Relaxed structures from a DFT study of an O vacancy near the interface of amorphous HfO2 on amorphous SiO2

They can include metastable forms and reference structures, such as a clean host or a free molecule. Learned potentials proposed many of the starting structures, and made any amorphous part.

A reaction's end (H2Hf40O149Si35), relaxed in HSE06:
226
Lattice="11 0 0 0 11 0 0 0 24.3671" pbc="T T T"
O 6.988 3.818 0.071
Hf 7.908 7.436 0.13
Si 7.874 2.461 0.177
Hf 3.216 10.718 0.195
O 1.078 3.305 0.563
O 6.845 1.383 0.88
Hf 4.236 7.624 0.867
H 1.574 7.764 0.89
O 9.185 2.904 1.067
H 1.583 7.026 1.053
Hf 10.592 4.606 1.174
O 6.137 8.095 1.161
O 9.01 8.886 1.242
O 1.558 0.052 1.269
Hf 7.124 10.15 1.402
Hf 10.589 10.53 1.365
O 8.674 6.221 1.773
O 8.796 0.288 1.887
O 3.874 0.908 1.915
O 3.407 9.252 1.929
Hf 2.018 1.938 2.026
O 0.715 5.726 2.339
O 4.205 3.481 2.544
O 3.491 6.691 2.508
O 10.986 1.282 2.605
O 0.186 8.925 2.583
Hf 5.559 2.001 2.663
O 5.802 10.794 2.901
O 7.308 3.047 3.006
Hf 9.134 1.944 3.095
O 9.773 4.136 3.208
Hf 1.682 7.597 3.224
Hf 9.281 8.107 3.182
O 7.541 9.091 3.181
Hf 7.882 5.005 3.329
O 1.376 3.279 3.435
Hf 3.7 10.463 3.505
Hf 4.063 5.117 3.711
O 6.005 5.566 3.726
O 2.365 0.902 3.891
O 8.158 0.595 4.329
Hf 0.412 4.934 4.328
O 10.921 7.088 4.309
O 8.345 6.678 4.448
O 2.698 8.765 4.501
O 5.22 1.665 4.589
O 2.206 5.935 4.6
Hf 6.706 10.027 4.775
Hf 1.154 1.958 5.09
O 10.038 2.299 5.105
O 9.297 9.082 5.131
O 4.717 10.123 5.179
O 3.921 3.899 5.359
O 7.678 4.419 5.473
O 6.171 8.146 5.466
O 4.478 6.307 5.615
O 0.298 0.134 5.694
O 1.319 3.868 5.842
Hf 6.554 6.22 5.81
Hf 9.213 0.283 6.017
O 10.201 5.29 5.986
Hf 9.813 7.327 6.093
Hf 4.13 8.369 6.136
Hf 4.482 2.207 6.355
O 2.472 1.627 6.638
Hf 9.149 3.591 6.579
Hf 2.784 5.153 6.602
O 7.313 10.618 6.632
O 8.424 1.794 7.1
O 8.116 6.818 7.099
O 0.454 8.012 7.085
Hf 0.824 10.038 7.243
O 2.779 9.69 7.368
O 4.913 0.543 7.527
O 3.184 7.01 7.484
O 5.968 2.858 7.592
O 9.798 10.281 7.734
O 5.099 8.734 7.888
O 0.036 3.04 7.986
O 3.457 3.669 7.952
O 1.277 5.503 8.039
O 5.892 5.76 8.028
Hf 6.81 0.932 8.183
Hf 1.858 2.231 8.529
O 8.844 4.245 8.459
O 0.882 0.461 8.673
Hf 1.683 7.412 8.777
Hf 4.06 10.316 8.942
Hf 7.846 6.031 8.959
Hf 5.152 3.981 9.241
Hf 10.854 4.619 9.234
O 9.823 6.457 9.335
Hf 4.928 7.349 9.324
O 3.344 1.244 9.505
O 8.454 1.111 9.609
O 0.443 8.938 9.55
O 6.147 10.423 9.563
O 3.216 8.462 9.671
Hf 10.105 10.802 9.711
O 6.962 7.58 9.803
O 3.881 5.742 9.924
O 5.986 2.184 10.051
O 6.914 4.606 10.169
O 1.412 3.53 10.266
O 1.138 6.284 10.502
Hf 7.995 2.881 10.566
O 9.098 9.256 10.645
O 9.86 3.681 10.875
Hf 10.456 7.676 10.916
O 4.014 3.609 11.002
Hf 7.09 9.337 10.983
O 10.837 0.91 11.123
O 3.955 10.563 11.235
O 5.167 8.305 11.268
Hf 4.226 1.645 11.393
Hf 2.641 5.06 11.442
Hf 0.294 2.615 11.886
O 9.051 6.634 11.951
O 7.384 10.876 12.148
Si 4.228 9.281 12.174
O 2.389 1.871 12.333
O 7.88 2.415 12.428
O 0.4 7.926 12.594
O 5.468 1.536 12.9
Si 7.034 1.166 13.04
O 1.066 4.35 12.963
O 3.559 5.894 12.977
O 7.323 8.199 12.978
O 2.957 8.696 12.966
Si 8.461 7.065 13.364
O 5.271 9.716 13.368
Si 1.848 1.415 13.827
O 0.339 1.947 13.773
O 1.883 10.835 13.919
Si 0.112 7.614 14.141
Si 6.22 8.667 14.134
O 7.778 5.889 14.225
O 9.686 4.172 14.297
Si 4.396 6.032 14.344
O 9.515 7.825 14.337
Si 2.323 9.362 14.315
Si 0.286 4.56 14.424
O 5.42 7.307 14.402
O 7.484 0.899 14.569
O 5.141 4.606 14.576
O 0.47 6.141 14.645
O 2.818 2.1 14.896
O 1.054 8.621 14.961
Si 8.466 4.781 15.195
O 7.106 9.38 15.281
O 3.464 9.418 15.442
O 3.534 6.282 15.704
Si 7.75 10.836 15.732
O 7.276 3.821 15.769
O 0.752 3.887 15.816
Si 5.654 3.897 15.947
O 4.979 2.446 16.236
O 9.307 10.905 16.209
Si 3.428 2.004 16.386
O 9.202 5.459 16.466
O 0.356 1.447 16.867
O 3.142 0.537 16.96
Si 3.438 9.967 16.953
O 6.984 0.245 17.081
Si 0.927 2.964 17.127
O 5.092 4.792 17.19
Si 4.213 6.16 17.177
Si 10.059 0.653 17.448
O 2.534 2.947 17.359
O 5.298 7.302 17.534
O 4.887 9.83 17.544
O 2.444 9.056 17.82
Si 8.95 5.705 18.039
O 9.191 1.794 18.234
O 3.023 6.408 18.24
O 7.631 6.547 18.204
Si 6.231 10.347 18.167
O 0.169 3.477 18.475
O 7.013 9.005 18.61
O 10.399 10.575 18.609
O 10.182 6.476 18.711
Si 6.449 7.487 18.656
O 8.688 4.297 18.768
Si 2.638 7.859 18.894
Si 9.697 3.09 19.07
O 5.977 0.272 19.443
O 1.246 7.701 19.619
O 3.805 8.317 19.918
Si 10.758 7.284 19.973
Si 9.909 10.234 20.121
O 5.983 7.068 20.153
O 9.908 8.631 20.279
O 8.424 10.798 20.421
Si 7.004 0.528 20.643
O 9.64 2.888 20.692
O 7.176 2.116 20.771
Si 4.696 7.55 21.03
O 10.921 10.939 21.173
O 10.799 6.365 21.306
Si 8.302 2.892 21.62
O 3.897 6.262 21.613
O 7.742 4.365 21.979
O 6.277 10.988 21.966
O 5.287 8.539 22.203
Si 2.09 8.693 22.496
Si 0.49 0.388 22.609
O 0.899 1.978 22.585
O 5.141 4.246 22.647
O 2.538 4.134 22.776
Si 3.816 5.167 22.821
Si 10.632 6.857 22.844
O 1.886 10.535 22.888
O 9.16 7.419 23.035
Si 6.034 9.768 22.954
O 8.445 2.107 23.052
Si 6.62 4.692 23.112
O 0.705 8.023 23.219
Si 1.886 2.857 23.524
O 6.66 6.213 23.562
O 7.402 9.375 23.727
O 10.502 0.02 23.82
O 10.74 5.598 23.89
O 3.097 8.727 23.915
O 2.928 1.844 24.238
O 3.82 5.977 24.205
O 5.216 10.351 24.247

A reaction's end (H2Hf40O149Si35), relaxed in HSE06:
226
Lattice="11 0 0 0 11 0 0 0 24.3671" pbc="T T T"
O 7.134 3.89 0.071
Si 7.971 2.495 0.179
Hf 7.962 7.493 0.151
Hf 3.401 10.827 0.2
H 0.654 8.956 0.254
O 1.361 3.197 0.522
O 6.933 1.434 0.885
Hf 4.182 7.616 0.955
O 9.316 2.878 1.052
O 6.14 8.125 1.094
O 1.653 0.239 1.156
Hf 10.844 4.435 1.162
H 2.037 7.614 1.255
O 9.044 8.976 1.252
Hf 7.187 10.188 1.403
Hf 10.69 10.6 1.405
O 8.874 0.322 1.927
O 3.976 0.977 1.876
O 8.612 6.396 1.867
O 3.608 9.42 1.871
Hf 2.18 2.007 2.121
O 0.778 5.737 2.295
O 4.153 3.438 2.562
O 0.206 9.009 2.643
O 0.077 1.303 2.717
Hf 5.64 2.033 2.703
O 3.665 6.748 2.67
O 5.886 10.869 2.928
O 7.378 3.084 2.995
Hf 9.18 1.963 3.12
Hf 1.709 7.588 3.142
O 9.819 4.176 3.158
Hf 9.297 8.135 3.153
O 7.532 9.085 3.156
Hf 7.934 5.064 3.335
O 1.386 3.348 3.407
Hf 3.788 10.49 3.531
Hf 4.08 5.101 3.756
O 6.032 5.49 3.771
O 2.463 0.957 3.918
O 8.177 0.621 4.346
Hf 0.41 4.987 4.33
O 10.895 7.097 4.27
O 2.783 8.81 4.429
O 8.34 6.703 4.492
O 5.245 1.714 4.609
O 2.21 5.941 4.612
Hf 6.777 9.995 4.793
Hf 1.142 1.973 5.069
O 10.04 2.332 5.12
O 9.229 9.113 5.148
O 4.795 10.134 5.2
O 3.881 3.882 5.386
O 7.715 4.423 5.501
O 6.176 8.122 5.471
O 4.49 6.276 5.644
O 0.295 0.154 5.678
O 1.286 3.869 5.833
Hf 6.565 6.198 5.834
Hf 9.213 0.316 6.038
O 10.209 5.323 5.995
Hf 9.787 7.351 6.081
Hf 4.137 8.363 6.108
Hf 4.465 2.203 6.372
O 2.443 1.634 6.64
Hf 9.178 3.613 6.608
Hf 2.759 5.155 6.612
O 7.327 10.63 6.658
O 8.418 1.822 7.119
O 8.119 6.82 7.128
O 0.443 8.035 7.074
Hf 0.833 10.057 7.222
O 2.784 9.704 7.339
O 4.906 0.542 7.531
O 3.15 7.025 7.458
O 5.948 2.864 7.603
O 9.81 10.291 7.732
O 5.085 8.724 7.886
O 0.029 3.053 8.009
O 3.438 3.67 7.97
O 1.263 5.503 8.053
O 5.886 5.759 8.054
Hf 6.8 0.942 8.192
Hf 1.847 2.234 8.536
O 8.84 4.249 8.495
O 0.884 0.456 8.673
Hf 1.659 7.416 8.767
Hf 4.044 10.312 8.933
Hf 7.838 6.034 8.985
Hf 5.141 3.984 9.253
Hf 10.848 4.627 9.27
Hf 4.91 7.353 9.331
O 9.817 6.462 9.351
O 3.338 1.242 9.506
O 8.442 1.103 9.616
O 0.427 8.937 9.563
O 6.119 10.424 9.569
O 3.192 8.463 9.657
Hf 10.101 10.792 9.708
O 6.936 7.579 9.822
O 3.862 5.746 9.932
O 5.978 2.185 10.057
O 6.902 4.604 10.188
O 1.406 3.527 10.289
O 1.122 6.282 10.511
Hf 7.991 2.883 10.565
O 9.077 9.259 10.648
O 9.857 3.671 10.899
Hf 10.44 7.684 10.922
O 4.002 3.609 11.012
Hf 7.066 9.338 10.983
O 10.835 0.898 11.12
O 5.132 8.318 11.286
O 3.911 10.562 11.257
Hf 4.214 1.642 11.39
Hf 2.623 5.058 11.446
Hf 0.29 2.595 11.903
O 9.017 6.644 11.941
Si 4.192 9.287 12.202
O 7.344 10.873 12.15
O 2.382 1.864 12.346
O 7.866 2.412 12.426
O 0.377 7.93 12.605
O 5.446 1.546 12.907
Si 7.009 1.171 13.035
O 1.03 4.341 12.975
O 3.506 5.887 13.007
O 7.278 8.198 12.982
O 2.943 8.685 13.026
Si 8.421 7.064 13.353
O 5.226 9.724 13.406
Si 1.858 1.414 13.847
O 0.335 1.903 13.784
O 1.964 10.843 14
Si 0.073 7.623 14.147
Si 6.178 8.657 14.143
O 7.734 5.877 14.196
O 9.652 4.166 14.306
O 9.472 7.82 14.333
Si 0.251 4.569 14.426
Si 4.338 6.035 14.374
O 5.373 7.3 14.41
Si 2.317 9.344 14.383
O 7.466 0.899 14.558
O 5.084 4.612 14.617
O 0.434 6.149 14.652
O 2.81 2.142 14.905
O 0.997 8.643 14.975
Si 8.418 4.781 15.181
O 7.065 9.367 15.291
O 3.404 9.327 15.574
O 3.484 6.295 15.745
Si 7.667 10.84 15.732
O 7.232 3.834 15.783
O 0.726 3.889 15.811
Si 5.612 3.918 15.987
O 4.95 2.466 16.288
O 9.203 10.905 16.264
Si 3.404 2.006 16.398
O 9.141 5.489 16.441
O 3.108 0.527 16.941
O 0.305 1.445 16.852
O 6.795 0.273 17.008
Si 0.898 2.956 17.111
Si 3.346 9.952 17.058
O 5.061 4.827 17.23
Si 4.206 6.215 17.2
O 2.498 2.932 17.373
O 5.333 7.346 17.446
Si 10.012 0.661 17.455
O 4.746 9.813 17.767
Si 8.939 5.736 18.014
O 2.327 9.098 17.975
O 9.159 1.81 18.245
Si 6.153 10.392 18.173
O 3.089 6.514 18.334
O 7.633 6.581 18.261
O 0.159 3.484 18.458
O 7.015 9.07 18.537
O 10.194 6.546 18.602
Si 6.446 7.556 18.598
O 10.38 10.573 18.6
O 8.708 4.336 18.77
Si 2.579 7.898 19.043
Si 9.695 3.109 19.062
O 5.965 0.344 19.438
O 1.221 7.599 19.801
Si 10.678 7.242 19.965
O 5.902 7.181 20.076
Si 9.868 10.227 20.101
O 3.627 8.408 20.177
O 9.891 8.624 20.29
O 8.379 10.771 20.372
Si 7.004 0.564 20.63
O 9.688 2.889 20.678
O 7.221 2.142 20.763
Si 4.708 7.607 21.078
O 10.497 6.198 21.198
O 10.824 10.986 21.162
Si 8.357 2.903 21.611
O 3.944 6.32 21.686
O 7.824 4.385 21.943
O 6.3 0.02 21.957
O 5.343 8.577 22.224
O 1.011 1.917 22.549
Si 0.412 0.395 22.597
O 2.645 4.127 22.729
O 5.247 4.295 22.666
Si 10.694 6.56 22.766
O 1.077 7.472 22.755
O 1.687 10.322 22.823
Si 3.902 5.185 22.854
O 8.502 2.128 23.041
Si 6.126 9.792 22.951
Si 6.736 4.736 23.097
O 9.495 7.439 23.299
Si 2.092 2.77 23.416
O 6.832 6.273 23.458
Si 1.582 8.789 23.491
O 7.51 9.395 23.68
O 10.457 0.13 23.846
O 10.797 5.287 23.781
O 3.234 1.743 23.877
O 3.155 8.779 23.863
O 3.904 5.952 24.261
O 5.354 10.406 24.252

A reaction's end (Hf40O149Si35), relaxed in HSE06:
224
Lattice="11 0 0 0 11 0 0 0 24.3671" pbc="T T T"
O 7.015 3.644 0.08
Si 8.02 2.367 0.187
Hf 7.942 7.341 0.152
Hf 3.192 10.767 0.296
O 1.125 3.328 0.572
O 7.092 1.218 0.937
Hf 4.275 7.637 0.909
O 9.313 2.822 1.085
Hf 10.565 4.682 1.138
Hf 10.782 10.234 1.1
O 6.201 8.057 1.218
O 1.468 0.274 1.344
O 9.061 8.728 1.322
O 8.661 5.863 1.502
Hf 7.328 10.102 1.49
O 3.949 0.875 1.912
O 9.191 0.172 1.971
O 3.356 9.281 1.98
Hf 2.267 2.216 2.094
O 0.594 5.972 2.253
O 4.334 3.34 2.424
O 3.453 6.705 2.496
Hf 5.719 1.917 2.692
O 0.286 8.98 2.701
O 5.861 10.757 2.906
O 7.449 2.965 3.003
O 0.34 1.89 3.091
Hf 9.31 1.916 3.106
O 2.003 3.916 3.192
O 9.85 4.162 3.22
Hf 7.878 4.961 3.233
Hf 1.745 7.667 3.286
O 7.623 9.125 3.261
Hf 9.407 8.243 3.361
Hf 3.885 4.958 3.602
O 5.968 5.447 3.647
Hf 3.728 10.518 3.552
O 2.566 1.103 3.963
Hf 0.44 5.04 4.25
O 8.222 0.569 4.324
O 8.388 6.664 4.296
O 10.967 7.144 4.413
O 5.334 1.661 4.61
O 2.725 8.855 4.554
O 2.207 6.057 4.662
Hf 6.718 10.06 4.82
Hf 1.089 1.905 5.083
O 9.969 2.269 5.215
O 9.331 9.073 5.249
O 4.737 10.162 5.22
O 3.938 3.912 5.345
O 7.675 4.426 5.425
O 6.178 8.159 5.428
O 4.481 6.323 5.608
O 0.29 0.127 5.731
O 1.3 3.84 5.673
Hf 6.513 6.2 5.655
O 10.223 5.287 5.974
Hf 9.186 0.35 6.086
Hf 9.833 7.276 6.189
Hf 4.144 8.374 6.15
Hf 4.454 2.194 6.338
Hf 9.114 3.626 6.562
Hf 2.778 5.173 6.573
O 2.453 1.631 6.662
O 7.303 10.655 6.662
O 8.056 6.753 7.032
O 0.455 8.009 7.136
O 8.364 1.845 7.159
Hf 0.801 10.037 7.304
O 2.76 9.697 7.387
O 4.891 0.556 7.538
O 3.194 7.006 7.493
O 5.912 2.88 7.586
O 9.779 10.316 7.776
O 3.425 3.689 7.94
O 5.093 8.748 7.899
O 0.05 3.065 7.969
O 1.27 5.502 8.003
O 5.832 5.755 8.087
Hf 6.764 0.981 8.225
Hf 1.848 2.241 8.531
O 8.833 4.254 8.469
O 0.864 0.476 8.717
Hf 1.688 7.398 8.792
Hf 7.798 6.028 8.927
Hf 4.036 10.324 8.954
Hf 5.119 4.002 9.233
Hf 10.842 4.632 9.225
O 9.801 6.491 9.252
Hf 4.907 7.351 9.329
O 3.339 1.255 9.514
O 8.435 1.127 9.643
O 0.437 8.942 9.555
O 6.111 10.443 9.585
O 3.199 8.473 9.678
Hf 10.075 10.829 9.749
O 6.943 7.592 9.792
O 3.815 5.772 9.944
O 5.976 2.2 10.038
O 6.893 4.618 10.174
O 1.394 3.534 10.28
O 1.083 6.259 10.482
Hf 7.984 2.912 10.576
O 9.071 9.268 10.648
O 9.853 3.696 10.878
Hf 10.413 7.677 10.876
O 3.997 3.625 11.01
Hf 7.058 9.34 10.983
O 10.812 0.909 11.175
O 5.137 8.32 11.286
O 3.911 10.57 11.262
Hf 4.199 1.656 11.392
Hf 2.613 5.061 11.456
Hf 0.28 2.624 11.904
O 8.984 6.638 11.881
Si 4.19 9.289 12.2
O 7.347 10.872 12.159
O 2.374 1.884 12.344
O 7.859 2.421 12.432
O 0.361 7.891 12.561
O 5.442 1.551 12.895
Si 7.003 1.174 13.035
O 1.039 4.356 12.978
O 3.506 5.896 13.014
O 7.269 8.193 12.969
O 2.93 8.695 13.012
Si 8.405 7.042 13.306
O 5.221 9.72 13.409
Si 1.854 1.432 13.846
O 0.337 1.939 13.792
O 1.961 10.86 13.988
O 7.722 5.84 14.132
Si 0.063 7.613 14.111
Si 6.183 8.659 14.142
O 9.667 4.167 14.298
O 9.459 7.787 14.289
Si 0.262 4.576 14.435
Si 4.343 6.036 14.38
O 5.384 7.299 14.424
Si 2.299 9.356 14.366
O 7.43 0.911 14.569
O 5.082 4.606 14.611
O 0.445 6.158 14.652
O 2.816 2.149 14.904
O 0.963 8.663 14.927
Si 8.411 4.775 15.147
O 7.074 9.376 15.283
O 3.379 9.319 15.561
Si 7.684 10.846 15.729
O 7.238 3.817 15.754
O 0.735 3.914 15.83
O 3.501 6.292 15.758
Si 5.621 3.904 15.974
O 9.237 10.934 16.202
O 4.964 2.45 16.278
Si 3.414 1.999 16.393
O 9.101 5.52 16.4
O 0.326 1.461 16.832
O 3.112 0.52 16.935
Si 3.37 9.946 17.045
O 6.876 0.255 17.055
Si 0.92 2.965 17.119
O 5.085 4.812 17.223
Si 4.223 6.197 17.213
Si 10.025 0.678 17.415
O 2.521 2.933 17.372
O 5.341 7.33 17.49
O 4.799 9.825 17.697
Si 8.952 5.747 17.981
O 2.383 9.088 17.988
O 9.174 1.822 18.218
Si 6.191 10.366 18.19
O 3.104 6.485 18.345
O 7.64 6.558 18.301
O 0.191 3.468 18.482
O 10.22 6.577 18.51
O 10.376 10.577 18.547
Si 6.452 7.526 18.646
O 7.025 9.037 18.584
O 8.75 4.346 18.739
Si 2.611 7.878 19.05
Si 9.709 3.108 19.055
O 5.996 0.28 19.482
O 1.238 7.585 19.776
Si 10.687 7.255 19.891
O 5.913 7.141 20.125
Si 9.928 10.24 20.068
O 3.656 8.373 20.195
O 9.913 8.638 20.225
O 8.455 10.796 20.426
Si 7.029 0.497 20.683
O 9.654 2.881 20.67
O 7.191 2.083 20.833
O 10.444 6.209 21.105
Si 4.7 7.547 21.115
O 10.989 10.965 21.058
Si 8.349 2.858 21.635
O 3.92 6.257 21.694
O 7.77 4.313 22.015
O 6.321 10.915 21.998
O 5.328 8.463 22.316
Si 0.486 0.388 22.528
O 0.993 1.942 22.563
O 5.158 4.199 22.698
Si 10.571 6.634 22.663
O 0.918 7.574 22.715
O 2.566 4.144 22.817
Si 3.856 5.154 22.89
O 1.786 10.389 22.91
O 8.564 2.064 23.049
Si 6.046 9.736 23.026
O 9.29 7.464 23.119
Si 6.65 4.588 23.162
Si 1.913 2.854 23.547
O 6.723 6.114 23.588
O 10.421 0.042 23.67
O 10.68 5.381 23.69
Si 1.362 8.796 23.68
O 7.417 9.374 23.824
O 2.981 8.626 24.003
O 2.992 1.851 24.239
O 5.11 10.287 24.232
O 3.924 5.958 24.281
